DFT results

Task: estimate the HSE06 hybrid DFT result for the (10-10) surface plane of hexagonal intermetallic YNiSn [P-62m, No. 189] (12.5 Å slab).
Answer: calculated band gap 0.00 eV

Q: What does DFT (PBEsol) give for the (100) surface of ErGa [Cmcm] (4.3 Å film)?
A: The calculated band gap is 0.00 eV.

Task: estimate the HSE06 hybrid DFT result for triclinic ordered OsSbTe0.75S0.25 [P1, No. 1].
Answer: calculated band gap 1.53 eV

Q: What does HISS+SOC give for monoclinic Hf3TaS2Te3Se3 [Pm, No. 6]?
A: The calculated band gap is 0.00 eV.

Task: estimate the BEEF-vdW result for monoclinic Cu2SiTe3 [Cm, No. 8].
Answer: calculated band gap 0.00 eV

Task: estimate the r2SCAN meta-GGA result for the (001) surface plane of monoclinic HfTi4C2N3 [C2/m, No. 12] (14.5 Å slab).
Answer: calculated band gap 0.00 eV

Q: What does DFT (PBEsol) give for a slab cut parallel to the (110) plane of zirconium telluride Zr3Te (approximately 10 Å thick, with S on the outermost Te sites)?
A: The calculated band gap is 0.00 eV.

Q: What does HSE06 hybrid DFT give for monoclinic Pb2CdO2I2 [C2/m, No. 12]?
A: The calculated band gap is 3.03 eV.

Task: estimate the HISS result for a slab cut parallel to the (101) plane of lanthanum titanium nitride La3Ti2N6 (~8 Å thick, indexed on the ordered crystal's axes, outermost Ti replaced by Zr).
Answer: calculated band gap 0.00 eV

Task: estimate the HISS result for FeCoPt6Cu8 [P-1].
Answer: calculated band gap 0.00 eV

Q: What does PBEsol+D3(BJ) give for SrSnO2 [Pmmn]?
A: The calculated band gap is 1.19 eV.

Q: What does HSEsol give for Pt4Ni5 [I4/mmm]?
A: The calculated band gap is 0.00 eV.